First-principles data

When aluminum substituting for zirconium (AlZr) in monoclinic ZrO₂ (P2₁/c) (charge 0, spin 1/2, about C1 symmetry, nucleus: Zr with 7 O at 2.05 to 2.32 Å, 2.32 Å from the atom with the most spin) is calculated with DFT-HSE06 (remark: a lower, rearranged state exists; the isotropic part is numerically unsure by about 3 MHz; the isotropic part lacks core polarization), the principal ⁹¹Zr hyperfine value (smallest in size) is 7.82 MHz, the principal ⁹¹Zr hyperfine value (middle in size) is 8.31 MHz and the principal ⁹¹Zr hyperfine value (largest in size) is 9.76 MHz.